According to HSE06 on r2SCAN+rVV10 geometries, antipolar o-HfO2 (Pbca) with 3.12% Ba cation substitution compensated by 1.56% vacancies on the O sublattice (clamped to the polar phase's (001) plane at +3% biaxial strain, in its own lowest orientation, one quasi-random Hf31BaO63 cell) (remark: not checked against measurements) has a relative energy (polar Pca2_1 film = 0) of -23.9 meV per formula unit.
According to HSE06 on r2SCAN+rVV10 geometries, cerium-doped Hf0.5Zr0.5O2, antipolar orthorhombic phase (Pbca), dopant concentration 6.25% of cation sites (clamped to the polar phase's (111) plane at -1% biaxial strain, in its own lowest orientation, one quasi-random Hf15Zr15Ce2O64 cell) (remark: not checked against measurements) has a relative energy (polar Pca2_1 film = 0) of -7.7 meV per formula unit.
According to DFT-r2SCAN, antipolar o-ZrO2 (Pbca) with 3.12% Ca cation substitution compensated by 1.56% vacancies on the O sublattice (clamped to the polar phase's (001) plane at +2% biaxial strain, in its own lowest orientation, one quasi-random Zr31CaO63 cell) (remark: not checked against measurements) has a relative energy (polar Pca2_1 film = 0) of -16.9 meV per formula unit.
At the DFT-PBEsol level, tetragonal (P42/nmc) HfO2 (clamped to the polar phase's (001) plane at -1% biaxial strain, in its own lowest orientation) (remark: the same calculation in r2SCAN+rVV10 missed its lab check) shows a relative energy (polar Pca2_1 film = 0) of 76.3 meV per formula unit.
At the HSE06 on r2SCAN+rVV10 geometries level, tetragonal (P42/nmc) HfO2 with Ti on 6.25% of the cation sites (clamped to the polar phase's (001) plane at -1% biaxial strain, in its own lowest orientation, one quasi-random Hf30Ti2O64 cell) (remark: the same calculation in r2SCAN+rVV10 missed its lab check; the tetragonal cell is distorted, and is tetragonal only on average) shows a relative energy (polar Pca2_1 film = 0) of 49.1 meV per formula unit.
At the DFT-PBEsol level, the tetragonal (P42/nmc) phase of ZrO2 doped with Gd on 6.25% of cation sites, with 1.56% of the O sites vacant for charge compensation (clamped to the polar phase's (001) plane at -3% biaxial strain, in its own lowest orientation, one quasi-random Zr30Gd2O63 cell) (remark: the same calculation in r2SCAN+rVV10 missed its lab check) shows a relative energy (polar Pca2_1 film = 0) of -36.3 meV per formula unit.
According to HSE06 on r2SCAN+rVV10 geometries, vacancy-compensated Sc-doped Pca2₁ ZrO2, Sc on 6.25% of cation sites and vacancies on 1.56% of O sites (clamped to the polar phase's (001) plane at +3% biaxial strain, in its own lowest orientation, one quasi-random Zr30Sc2O63 cell) (remark: not checked against measurements) has a relative energy (polar Pca2_1 film = 0) of -24.0 meV per formula unit.
At the HSE06 on r2SCAN+rVV10 geometries level, ZrO2:Ce (Pca2₁, Ce on 6.25% of cation sites) (clamped to the polar phase's (001) plane at -1% biaxial strain, in its own lowest orientation, one quasi-random Zr30Ce2O64 cell) (remark: not checked against measurements) shows a relative energy (polar Pca2_1 film = 0) of 0.0 meV per formula unit.
At the HSE06 on r2SCAN+rVV10 geometries level, polar orthorhombic (Pca21) Hf0.5Zr0.5O2 with Y on 6.25% of the cation sites and compensating vacancies on 1.56% of the O sites (clamped to the polar phase's (111) plane at -3% biaxial strain, in its own lowest orientation, one quasi-random Hf15Zr15Y2O63 cell) (remark: not checked against measurements) shows a relative energy (polar Pca2_1 film = 0) of -1.1 meV per formula unit.
At the DFT-r2SCAN level, antipolar orthorhombic (Pbca) ZrO2 (clamped to the polar phase's (001) plane at -3% biaxial strain, in its own lowest orientation) (remark: not checked against measurements) shows a relative energy (polar Pca2_1 film = 0) of -83.5 meV per formula unit.
At the DFT (LDA) level, the tetragonal (P42/nmc) phase of HfO2 doped with Al on 6.25% of cation sites, with 1.56% of the O sites vacant for charge compensation (clamped to the polar phase's (001) plane at -1% biaxial strain, in its own lowest orientation, one quasi-random Hf30Al2O63 cell) (remark: the same calculation in r2SCAN+rVV10 missed its lab check; the tetragonal cell is distorted, and is tetragonal only on average) shows a relative energy (polar Pca2_1 film = 0) of 23.7 meV per formula unit.
According to DFT (LDA), tetragonal (P42/nmc) ZrO2 doped with 6.25 at.% Ti (cation basis) (clamped to the polar phase's (001) plane at -3% biaxial strain, in its own lowest orientation, one quasi-random Zr30Ti2O64 cell) (remark: the same calculation in r2SCAN+rVV10 missed its lab check) has a relative energy (polar Pca2_1 film = 0) of -24.9 meV per formula unit.
At the r2SCAN+rVV10 level, antipolar o-HfO2 (Pbca) with 3.12% Sr cation substitution compensated by 1.56% vacancies on the O sublattice (clamped to the polar phase's (111) plane at -3% biaxial strain, in its own lowest orientation, one quasi-random Hf31SrO63 cell) (remark: not checked against measurements) shows a relative energy (polar Pca2_1 film = 0) of -33.4 meV per formula unit.
According to r2SCAN+rVV10, vacancy-compensated La-doped Pca2₁ Hf0.5Zr0.5O2, La on 6.25% of cation sites and vacancies on 1.56% of O sites (clamped to the polar phase's (001) plane at -3% biaxial strain, in its own lowest orientation, one quasi-random Hf15Zr15La2O63 cell) (remark: not checked against measurements) has a relative energy (polar Pca2_1 film = 0) of -56.6 meV per formula unit.
According to HSE06 on r2SCAN+rVV10 geometries, polar orthorhombic (Pca21) Hf0.5Zr0.5O2 with Sc on 6.25% of the cation sites and compensating vacancies on 1.56% of the O sites (clamped to the polar phase's (111) plane at +2% biaxial strain, in its own lowest orientation, one quasi-random Hf15Zr15Sc2O63 cell) (remark: not checked against measurements) has a relative energy (polar Pca2_1 film = 0) of 0.0 meV per formula unit.
According to r2SCAN+rVV10, the tetragonal (P42/nmc) phase of HfO2 doped with Mg on 3.12% of cation sites, with 1.56% of the O sites vacant for charge compensation (clamped to the polar phase's (001) plane at -2% biaxial strain, in its own lowest orientation, one quasi-random Hf31MgO63 cell) (remark: this method missed its lab check) has a relative energy (polar Pca2_1 film = 0) of 53.3 meV per formula unit.